r²SCAN+rVV10 run on Bi2Te3 (bismuth telluride) (R-3m), cleavage along the (0001) plane, tetradymite structure, cut between atomic planes 2.97 Å apart, with Te outermost on both sides (remark: on a k-mesh that may miss the band edges) finished: calculated band gap at a rigid opening of 1.05 Å = 0.81 eV, calculated band gap at a rigid opening of 1.4 Å = 0.82 eV, calculated band gap at a rigid opening of 1.9 Å = 0.83 eV, calculated band gap at a rigid opening of 2.6 Å = 0.84 eV, calculated band gap at a rigid opening of 3.6 Å = 0.84 eV
DFT-r2SCAN run on In2O3 (indium oxide) (Ia-3), bixbyite-type structure, in shear on (011) along [1-11], other stresses relaxed (remark: on a coarse k-mesh that may miss the band edges) finished: bandgap at the r2SCAN peak stress = 1.15 eV